First-principles data

[DFT (r2SCAN)] Sn2ZnBeAs4 (I-42m), (110) surface, outermost layer As, subsurface 2 Sn and, on the other side, outermost layer BeZnAs2, subsurface As: mean surface energy = 0.88 J/m², mean tensile surface stress averaged over directions = 0.6 N/m
[DFT (r2SCAN)] Al5Mo (P321), (0001) surface, outermost layer MoAl2, subsurface 3 Al, MoAl2, 3 Al, MoAl2, 3 Al, MoAl2, 3 Al, MoAl2, 3 Al and Al and, on the other side, outermost layer 3 Al, subsurface MoAl2, 3 Al and Al: mean surface energy = 1.60 J/m², mean tensile surface stress averaged over directions = 3.4 N/m
[DFT (r2SCAN)] LaCo4B (P6/mmm), (10-10) surface, ending in La2Co2 over CoB and, on the other side, ending in CoB over 4 Co: mean surface energy = 1.79 J/m², mean tensile surface stress averaged over directions = 1.8 N/m
[DFT (r2SCAN)] Ni8Ge (I4/mmm), (100) surface, outermost layer Ni2Ge, subsurface 3 Ni and, on the other side, outermost layer 3 Ni, subsurface 3 Ni: mean surface energy = 2.23 J/m², mean tensile surface stress averaged over directions = 1.8 N/m